First-principles data

Q: What does PET-OMAD-S (machine-learned potential) give for Hf₂Ga₂Al (No. 43)?
A: The bulk modulus is 112 GPa.

Task: estimate the DFT-r2SCAN result for Pt₄Pd₃Sb(100) (No. 139) (9.9 Å film).
Answer: mean density of states in a window of roughly ±0.2 eV centred on EF 0.993 states/eV per atom

Task: estimate the PET-OMat-S (machine-learned potential) result for NdSeF (No. 129).
Answer: mean atomic volume 19.8 A^3/atom

Task: estimate the TASK result for tantalum at the tellurium position (Ta_Te) in α-TeO₂ (1 in 8) (remark: doubtful: a missing or small moment may come from starting with too little spin, or none).
Answer: theoretical largest energy gap near the Fermi level 2.810 eV and theoretical energy of the lowest unoccupied state relative to the highest occupied state 0.000 eV
When undoped TeO2 (P41212) is measured, the optical gap is 3.5 eV.

Task: estimate the SevenNet-l3i5 (machine-learned potential) result for Rh₆NiAl₅ (No. 65).
Answer: E_f -0.93 eV per atom

Q: What does DFT-r2SCAN give for lead at the molybdenum position (Pb_Mo) in A15 Mo₃Al (1 in 24)?
A: The mean density of states in a window of roughly ±0.4 eV centred on EF is 0.512 states/eV per atom.

Task: estimate the rVV10 result for the neutral selenium vacancy (V_Se) (next to 6 Sc) in ScSbSeTe₂ (No. 12) (30-atom cell, from the pure elements) (remark: doubtful: it relaxed to a cell whose proportions differ from the given one's by over 8%).
Answer: defect formation energy 4.01 eV

Task: estimate the DFT-PBEsol result for neutral niobium on the aluminum site (Nb_Al) in YNb₂Al₄ (No. 139) (28-atom cell) (remark: doubtful: the average over energy may be far from the value at the Fermi level itself, and can even change the other way).
Answer: mean density of states in a window of roughly ±0.4 eV centred on EF 0.622 states/eV per atom

Task: estimate the HISS result for the (11-20) surface of CsYMnBr6 (P312) (7.0 Å film).
Answer: electron affinity (EA) 2.60 eV

Task: estimate the optB88-vdW result for ordered Sr₀.₇Ca₀.₃(100) (No. 2) (11.1 Å film).
Answer: E_vac − EF 2.57 eV

Q: What does DFT-HSE06 give for Mg₂IrAl₃(10-10) (No. 194) (9.1 Å film) (remark: doubtful: it includes the strain energy of another functional's geometry)?
A: The surface energy γ is 1.00 J/m².

Task: estimate the DFT-PBEsol result for InAl₂C(10-10) (No. 194) (8.1 Å film).
Answer: mean nearest-neighbour distance 2.167 Å, z_max − z_min of the slab's atomic positions 9.056 Å and shortest interatomic distance d_min 1.993 Å

Q: What does DFT-PBEsol give for the neutral zirconium vacancy (V_Zr) in HfZrMnFe (No. 216) (32-atom cell)?
A: The mean radial displacement of the defect's first coordination shell (positive outward) is 0.034 Å and the maximum host-atom displacement is 0.104 Å.

Q: What does DFT-PBEsol give for Sc₃As₂S (No. 164)?
A: The mean atomic volume is 18.9 A^3/atom.

Task: estimate the DFT-PBEsol result for a (110) surface slab of FeCo₅Al₄ (about 8 Å thick, with Sn for the outermost Al).
Answer: net spin moment 0.47 μB/atom

Q: What does DFT (LDA) give for a (010) surface slab of Pb₃Sn₂Se₅ (about 9 Å thick ({100} on the underlying cubic axes), with Zn for the outermost Sn)?
A: The electron affinity (EA) is 4.54 eV.